Computed values

Calculations on 2H-tungsten telluride with r²SCAN+D4 yield a D$_{calc}$ of 9.38 g/cc and a decomposition energy ΔE$_{d}$ (compound minus competing phases) of 31 meV/atom. In the lab, WTe2 (orthorhombic, Pmn21) shows a density of 9.43 g/cm³ (298 K).
With r2SCAN, we obtain for the (01-15) surface of LiIrF6 [R-3] a surface energy of 0.2 J/m2.
With HSE06, we obtain for LiZnInF6 [P321] a calculated minimum direct band gap of 6.59 eV.
With r2SCAN, we obtain for LiY12Co6 [Im-3] a formation energy of 0.0 eV atom⁻¹.
With HSEsol, we obtain for orthorhombic SnScNaO$_{4}$ [Pmc2$_{1}$] a net magnetization of 0.0 μ_B/atom.
Calculations on L21 InCu$_{2}$Sm with r2SCAN yield a bulk elastic modulus of 91 GPa.
Calculations on orthorhombic ZnSiN2 [Pna21] (wavelength: 248, thickness: 2000, diameter: 80, bias: 5, gap: HSE06, bands: semilocal, electron mobility: 10000) with a photodiode's simulation (drift-diffusion from r²SCAN and HSE06, with an input set by hand) (remark: with an input set by hand) yield a photodiode quantum efficiency (QE) at 248 nm of 0.00 % and a bandwidth-efficiency product (BEP) of 0.00 GHz.
Calculations on the monoclinic Cd$_{2}$Sb$_{2}$AsCl (201) surface [C2/c] with r²SCAN+rVV10 yield a surface energy of 0.5 J/m2.